Simulation summary

crystal; symmetry; system; theory; remark; result
SnGe; F-43m; P substituting for Ge, 6.25% P; PBEsol; -; density of states within about 0.4 eV of the Fermi energy 0.137 states/eV per atom
NbW3S4Se4; P3m1; neutral Se vacancy (site 3 of 4), 36-atom cell; LDA; -; density of states within about 0.4 eV of the Fermi energy 0.227 states/eV per atom
CaCu5; P6/mmm; -; LDA; -; density of states within about 0.4 eV of the Fermi energy 0.404 states/eV per atom
rhombohedral NiCo3GeSi3; R3, No. 146; gallium at the germanium position, substitution level 1/4; optB86b-vdW; -; density of states within about 0.4 eV of the Fermi energy 0.326 states/eV per atom
hexagonal HgNa6Sb; P-6m2, No. 187; indium at the antimony position, substitution level 1/6; PBEsol; -; density of states within about 0.4 eV of the Fermi energy 0.374 states/eV per atom
NbW3S2Se6; P3m1; Br substituting for Se (site 1 of 6), 1 in 18; r2SCAN+D3(BJ); -; density of states within about 0.4 eV of the Fermi energy 0.287 states/eV per atom
TiAl4; Immm; -; PBE; -; density of states within about 0.4 eV of the Fermi energy 0.654 states/eV per atom
orthorhombic Si2CGe; Pmm2, No. 25; -; GFN1-xTB (tight binding); -; density of states within about 0.4 eV of the Fermi energy 0.154 states/eV per atom
C15 Cr2Nb; -; -; RPBE; doubtful; density of states within about 0.4 eV of the Fermi energy 0.996 states/eV per atom
trigonal Si3CGe2; P3m1, No. 156; neutral vacant silicon site (next to 4 Ge), calculated in a cell of 24 atoms; PBEsol; -; density of states within about 0.4 eV of the Fermi energy 0.233 states/eV per atom
monoclinic Sn2Cd2Ni3; C2/m, No. 12; indium at the tin position, dopant: In, 25%; PBE; -; density of states within about 0.4 eV of the Fermi energy 0.635 states/eV per atom
hexagonal AlW2N; P6_3/mmc, No. 194; neutral tungsten antisite on the aluminum site, calculated in a cell of 32 atoms; r2SCAN; -; density of states within about 0.4 eV of the Fermi energy 0.552 states/eV per atom
rock-salt TiN; Fm-3m; -; vdW-DF-cx; -; density of states within about 0.4 eV of the Fermi energy 0.416 states/eV per atom
monoclinic AlNb2N3; C2/m, No. 12; oxygen at the nitrogen position (next to 3 Al and 3 Nb), substitution level 1/18; PBE; -; density of states within about 0.4 eV of the Fermi energy 0.316 states/eV per atom
hexagonal ScTe (scandium monotelluride); P6_3/mmc, No. 194; neutral vacant tellurium site (site 2 of 2), calculated in a cell of 32 atoms; PBE; -; density of states within about 0.4 eV of the Fermi energy 0.780 states/eV per atom
hexagonal NbTa2N3; P-6, No. 174; zirconium at the tantalum position (3-fold site), dopant: Zr, 16.7%; PBE; -; density of states within about 0.4 eV of the Fermi energy 0.118 states/eV per atom
rhombohedral NbHf4N5; R-3m, No. 166; tantalum at the hafnium position (site 1 of 2), dopant: Ta, 8.33%; r2SCAN; -; density of states within about 0.4 eV of the Fermi energy 0.281 states/eV per atom
AlMoB MAB phase; Cmcm, No. 63; neutral aluminum antisite on the boron site, calculated in a cell of 30 atoms; r2SCAN; -; density of states within about 0.4 eV of the Fermi energy 0.200 states/eV per atom
trigonal TiZrN2; P3m1, No. 156; -; optB86b-vdW; -; density of states within about 0.4 eV of the Fermi energy 0.297 states/eV per atom
tetragonal Mo5CrSi2; P-4m2, No. 115; -; LDA; -; density of states within about 0.4 eV of the Fermi energy 0.552 states/eV per atom
pyrite-type gold diantimonide; -; -; PBEsol; -; density of states within about 0.4 eV of the Fermi energy 0.432 states/eV per atom
TaSiC2; P3m1; neutral Si vacancy, 36-atom cell; r2SCAN; -; density of states within about 0.4 eV of the Fermi energy 0.313 states/eV per atom
FeCo7; P-6m2; -; PBE; -; "density of states within about 0.4 eV of the Fermi energy 1.109 states/eV per atom; electron spin polarization in an energy window around E_F -44.15 %; max. atomic spin moment m_s 2.397 μ_B"
cubic CdO (cadmium oxide); Fm-3m, No. 225; neutral interstitial copper atom, calculated in a cell of 32 atoms; PBE; -; density of states within about 0.4 eV of the Fermi energy 0.038 states/eV per atom
vanadium dioxide(B); C2/m, No. 12; -; r2SCAN+D3(BJ)-ATM; -; "density of states within about 0.4 eV of the Fermi energy 0.350 states/eV per atom; electron spin polarization in an energy window around E_F 99.98 %; max. atomic spin moment m_s 0.952 μ_B"
tetragonal PbAu2Ca2; P4/mbm, No. 127; arsenic at the lead position, substitution level 1/6; rSCAN; -; density of states within about 0.4 eV of the Fermi energy 0.378 states/eV per atom
GeIn2Te4; -; ultrathin sheet; LDA; -; density of states within about 0.4 eV of the Fermi energy 0.314 states/eV per atom
tetragonal NbTa4C5; I4/mmm, No. 139; nitrogen at the carbon position (next to 6 Ta), dopant: N, 10%; PBE; -; density of states within about 0.4 eV of the Fermi energy 0.331 states/eV per atom
tetragonal Mo2W; I4/mmm, No. 139; -; PBEsol; -; density of states within about 0.4 eV of the Fermi energy 0.590 states/eV per atom
alpha-tin monoxide; -; antimony at the tin position, dopant: Sb, 12.5%; LDA; -; density of states within about 0.4 eV of the Fermi energy 0.121 states/eV per atom
rhombohedral PdRuSi4; R-3m, No. 166; neutral vacant ruthenium site, calculated in a cell of 24 atoms; PBE; -; density of states within about 0.4 eV of the Fermi energy 0.337 states/eV per atom
monoclinic Be3Cd2S4Te; Cm, No. 8; chlorine at the sulfur position (site 1 of 4), substitution level 1/12; PBE; -; density of states within about 0.4 eV of the Fermi energy 0.219 states/eV per atom